A pair made of an aluminum monovacancy and hafnium at the aluminum position in θ-alumina [C2/m] (charge -1, spin 1/2, on the Al site with 4 O at a mean 1.77 Å and the Al site with 6 O at a mean 1.93 Å, about Cs symmetry, nucleus: Al with 4 O at 1.75 to 1.80 Å, 3.13 Å from the atom with the most spin, mean of 2 alike) was studied in PBEsol on HSE06 geometries (remark: the isotropic part lacks core polarization), where its isotropic component of the aluminum-27 hyperfine interaction equals -1.49 MHz and its ²⁷Al dipolar hyperfine coupling b (A_∥ = a_iso + 2b) equals 0.50 MHz.
Within PBEsol on r2SCAN geometries, scandium diffusion by exchange with a vacancy in hexagonal niobium disilicide [P6222] (on the Nb sublattice, in a pair with one Nb vacancy) (remark: not checked against measurements) is found to have a binding energy of the solute–vacancy pair (positive values mean binding) of 0.13 eV.
A pair made of a tellurium monovacancy and arsenic at the tellurium position in zinc-blende cadmium telluride [F-43m] (charge-state-specific ground-state geometry) was studied in r2SCAN (remark: not checked against measurements), where its minimum eigenvalue of the elastic dipole tensor P(q = +1), electron chemical potential at the VBM (positive for a defect that expands the host) equals 4.0 eV, its middle eigenvalue of the elastic dipole tensor, charge state +1, E_F at the valence band maximum (positive for lattice expansion) equals 4.0 eV and its elastic dipole tensor, max. principal value (q = +1, E_F at VBM, > 0 for expansion) equals 4.3 eV.
Within r2SCAN+rVV10, a single Al adatom at a square-microfacet (A-type) step on the Ni(111) surface (remark: this method missed its lab check on barriers) is found to have an E_d on the upper terrace (hop mechanism) of 0.066 eV, a diffusion barrier for hopping along the lower step edge of 0.391 eV, an energy barrier for an adatom at the upper step edge to hop down to the lower terrace of 0.462 eV, an additional step-edge barrier for hopping down, taken as descent saddle energy minus terrace saddle energy of 0.488 eV, a downhill exchange barrier at the step, from the upper edge of 0.427 eV and an E_ES (exchange), descent saddle relative to terrace saddle of 0.453 eV.
an extra He atom in amorphous WSi2 (mean over cells, no tunneling) was studied in PBEsol + harmonic transition-state theory on rescaled r2SCAN geometries and vibrations (remark: not checked against measurements; a most stable site has a host atom moved to another place, and a lower one may have been missed; for H in metallic glasses such barriers are mostly above the measured ones; a learned potential made the glass; may be off by several orders of magnitude), where its log10 of the diffusion coefficient in m²/s at 25 °C equals -47.8, its log10 of the diffusion coefficient in m²/s at 100 °C equals -39.5 and its log10 of the diffusion coefficient in m²/s at 400 °C equals -24.8.
Within ωB97X-D3(BJ), the gas-phase ligand-exchange reaction MoH2Cl3 + AlH3 → MoH3Cl2 + AlH2Cl is found to have a newly formed Mo–H bond distance in product 1 of 1.65 angstrom, a BO_Mayer(Mo–H) of the new bond in product 1 of 0.95, a Hirshfeld partial charge on the Mo atom of the first product of 0.53 e, an interatomic distance R(Al-Cl) of the newly created bond in the second product of 2.10 angstrom, a Mayer's bond order for the new aluminum-chlorine bond in the second-listed product of 1.18 and a partial atomic charge of aluminum in the second product (Hirshfeld method) of 0.52 e.
An O atom (bonded to 2 In and 1 Zn; 3.18 Å from the defect) at an O vacancy (charge +2; the missing O was bonded to 2 In and 1 Ga; nearest metals Ga at 1.8 Å, In at 2.4 Å, In at 2.6 Å, Zn at 3.2 Å and In at 3.5 Å) in amorphous phase of In-Ga-Zn-O with 5:1:6 cation stoichiometry was studied in HSE06 on r2SCAN geometries (remark: such values missed their lab check; a learned potential made the glass), where its ¹⁷O quadrupole coupling constant (C_Q) equals 6.68 MHz.
A Ga atom (bonded to 4 O; 3.44 Å from the defect) at an O vacancy (charge 0; the missing O was bonded to 2 Ga and 1 Zn; nearest metals Zn at 1.4 Å, Ga at 1.7 Å, Ga at 3.0 Å, Ga at 3.1 Å and Ga at 3.4 Å) in amorphous Ga-Zn oxide (Ga:Zn = 1:1) was studied in HSE06 on r2SCAN geometries (remark: such values missed their lab check; a learned potential made the glass), where its ⁷¹Ga C_Q equals 13.9 MHz.
OH on the Al-terminated (10-11) surface of Ni2Al3 was studied in rev-vdW-DF2 (remark: this method missed its lab check), where its formation energy referenced to gas-phase H2O and H2 equals -1.84 eV.
Cl on C's site next to P on Si's site in 4H-SiC [P63mc] (in its lowest form at each charge) was studied in r2SCAN (remark: not checked against measurements), where its relaxation volume in charge state 0 equals 12.5 Å³, its dE_f/dε for biaxial strain in the (001) plane, tension positive, q = 0 equals -267 meV/%, its rate of change of the formation energy with uniaxial-stress tensile strain along [100], q = 0, lowest value over orientations equals -123 meV/% and its maximum ∂E_form/∂ε over orientations, uniaxial tension along [100] with lateral relaxation, charge state 0 equals -75 meV/%.
Dissolved Bi in orthorhombic titanium disilicide [Fddd] (rich limits from the elemental reference phases or the onset of spontaneous vacancy formation, neglecting secondary compound phases) was studied in optB86b-vdW on r2SCAN geometries (remark: the same calculation in r2SCAN missed its lab check), where its Ti-rich equilibrium activation enthalpy of diffusion via V_Si, with its most stable site as the zero of energy equals 2.12 eV and its activation energy for Si-vacancy-mediated diffusion at equilibrium under Si-rich conditions, referenced to the most stable site equals 2.95 eV.
HBr adsorbed on fluorinated monoclinic ZrO2(001), with 7.5 bridging F per nm² (coverage 0.93 per nm², reacted: split into Br (on Zr) and H (on O), 1 Br-H bond opened) was studied in r2SCAN+rVV10 (remark: not checked against measurements; other products may be lower), where its energy of reactive adsorption from the gas phase, negative for exothermic adsorption equals -1.34 eV.
fluorine substituting for oxygen in amorphous InGaZnO4 with a low density of 5.24 g/cm³ (oxygen site, original nearest neighbors: Ga 1.83 Å, Zn 1.98 Å, In 2.05 Å) was studied in r2SCAN (remark: a learned potential made the glass; not checked against measurements; one site in one model), where its Fermi level, counted upwards from the conduction band minimum, at which the ion takes two electrons and parts into a neutral O vacancy and a distant ion (charge +1) equals 0.37 eV.
Within r2SCAN, the Ta-N pair (Ta on Mo's site and interstitial N) in Mo [Im-3m] (108-site supercell, 1.96 Å apart, sharing 4 host neighbours, N beside 5 Mo) is found to have a minimum N-Mo distance of 1.91 angstrom.
a single Ni adatom at a square-microfacet (A-type) step on the Au(111) surface was studied in transition-state theory on r2SCAN+rVV10 (remark: this method missed its lab check on barriers; the prefactor is assumed, and may be tenfold off; only a scale, as the barrier is under 3 kT), where its exchange rate per path for step descent at 25 °C equals 1.4e+11 s⁻¹, its exchange rate per path for step descent at 100 °C equals 2.3e+11 s⁻¹, its exchange rate per path for step descent at 250 °C equals 4.1e+11 s⁻¹ and its exchange rate per path for step descent at 400 °C equals 5.7e+11 s⁻¹.
Within HSE06 on r2SCAN+rVV10 geometries, wurtzite GaN alloyed with Zn and Hf at 16.7% and 16.7% of the cation sites, respectively ((0001) film with ε_xx = ε_yy = -2% in the film plane, one Ga32Zn8Hf8N48 SQS supercell, all dipoles reversed together via the layered hexagonal structure) (remark: not checked against measurements) is found to have a ferroelectric switching energy barrier of 475.5 meV per formula unit.
Within rev-vdW-DF2//r2SCAN+rVV10, the reaction Ga* + 3 F* + 2 Sn(acac)2(g) → Ga vacancy + GaF(acac)2(g) + 2 SnF(acac)(g) at a top Ga atom (originally bonded to 6 F) on GaF3(01-12) at its sixfold site (2.01 nm² cell) (remark: r2SCAN+rVV10 missed its lab check on which materials etch) is found to have a ΔE_overall per atom removed of 2.26 eV.
Diffusion of interstitial tungsten in hexagonal molybdenum phosphide [P-6m2] was studied in r2SCAN (remark: not checked against measurements; a lower path may be missing), where its barrier to migration parallel to the (001) plane equals 0.60 eV, its upper bound on the migration barrier for three-dimensional diffusion equals 0.77 eV, its solution energy at the highest saddle point, relative to bulk W equals 8.69 eV and its direct interstitial hopping barrier (no intermediate substitutional configuration) equals 0.42 eV.
a bilayer of GaSe-type Ga2SSe (Se-Ga-Ga-S from the bottom) on GaS in AbbA AccA stacking (site order bottom to top, uppercase = anion, coherently strained layers) was studied in rev-vdW-DF2 (remark: not checked against measurements; sensitive to the choice of valence shells), where its energy relative to AbbA BaaB stacking equals 59.77 meV per unit cell and its vdW gap d_vdW (atomic plane to atomic plane) equals 3.796 angstrom.
Within r2SCAN+rVV10//rev-vdW-DF2, TaCl5* + Al* → TaCl4* + AlCl* at the Al-terminated (110) facet of Al3Ta with 17.2 Al per nm² already preadsorbed (lateral cell area: 1.4 nm²) (remark: the same calculation in rev-vdW-DF2 missed its lab check on clean surfaces' barriers; an adsorbed state may be short-lived) is found to have an E_a relative to separately adsorbed reactants of 0.31 eV.
Within r2SCAN on r2SCAN+rVV10 geometries, a surface Si atom (bonded to 3 Si, and to N of the adsorbate; 2.7 Å below the adsorbate-free surface's top heavy atom; one of 2 alike) beside reacted NF3 (split into N (on Si) and 3 × F (on Si)) on (2×1)-reconstructed Si(100) surface with each dimer atom capped by one F (adsorbed at a surface density of 0.85 × 10¹⁴ per cm²) (remark: other products may be lower) is found to have a ground-state QTAIM charge of Si of 0.82 e and a Bader charge on Si in the core-hole state, including the charge of the hole of -0.37 e.
Within vdW-DF2, (3,3-dimethyl-1-butyne)dicobalt hexacarbonyl on the bare Cu(111) surface (associative (non-dissociative) adsorption at 0.67 nm⁻²) (remark: the same calculation in r2SCAN+rVV10 missed its lab check; partly dissociated, with a bond stretched by over 18%) is found to have an adsorption energy E_ads (negative = exothermic) of 0.24 eV.
An O atom (bonded to 2 Ga and 1 Zn; 2.61 Å from the defect) at interstitial H (charge -1; as a hydroxyl; nearest metals Ga at 2.3 Å, Zn at 2.4 Å, Zn at 2.7 Å, In at 2.8 Å and Ga at 2.8 Å) in amorphous phase of In-Ga-Zn-O with 1:3:2 cation stoichiometry was studied in r2SCAN (remark: such values missed their lab check; a learned potential made the glass; metals trap two of the electrons, and in HSE06 such forms are almost never as stable as charge +1; includes a lasting rearrangement of the glass), where its ¹⁷O quadrupole coupling constant (C_Q) equals 4.39 MHz and its electric field gradient asymmetry parameter equals 0.20.
A Zn atom (bonded to 4 O; 2.51 Å from the defect) at an O vacancy holding two H (charge +2; as one H on metal and a hydroxyl; the missing O was bonded to 2 In and 2 Zn; nearest metals In at 2.1 Å, In at 2.2 Å, Zn at 2.6 Å, Zn at 3.1 Å and Zn at 3.2 Å) in amorphous phase of In-Ga-Zn-O with 2:1:3 cation stoichiometry was studied in r2SCAN (remark: not checked against measurements; a learned potential made the glass; without the cell's charged background, about 0.2 eV higher per unit of positive charge; with the core hole its sign may differ), where its initial-state zinc 1s core-electron binding energy minus its mean value in the film without defects equals 0.24 eV and its Zn 1s binding energy shift without final-state effects, relative to the same atom in the absence of the defect equals 0.04 eV.